{"compound": "Al2O3", "space_group": "R3m", "system": "on the lattice of Ga2O3", "method": "r2SCAN", "mean distance to the nearest neighbour [Å]": 1.937, "mean distance from the Al site to its first shell of neighbours [Å]": 1.982}